Computed values

Formula	Space group	Theory	Result
TiWMoSi6	Fmm2	PBEsol	DOS within ~0.2 eV of E_F 0.324 states/eV per atom; G_H 162.2 GPa; modulus of elasticity (Hill average) 382.8 GPa; Poisson's ratio (Hill) 0.180; longitudinal wave speed c_L in a polycrystal 7.821 km s⁻¹; shear sound speed (polycrystalline) 4.888 km s⁻¹
RuTi3	Immm	SCAN	DOS within ~0.2 eV of E_F 1.019 states/eV per atom; mean Fermi speed 2.754 10⁵ m/s
La2AlSi2	Immm	r2SCAN+D3(BJ)	DOS within ~0.2 eV of E_F 0.658 states/eV per atom
InTi2Si	P4/mmm	r²SCAN	DOS within ~0.2 eV of E_F 0.492 states/eV per atom; polarization-averaged intraband plasma energy 3.698 eV; Drude ħω_p (ab-plane component) 4.085 eV; c-axis unscreened plasma energy 2.768 eV; direction-averaged resistivity scaling figure of merit (ρ_0λ) 16.41 10⁻¹⁶ Ω m²; product of resistivity and electron mean free path in the ab plane 13.55 10⁻¹⁶ Ω m²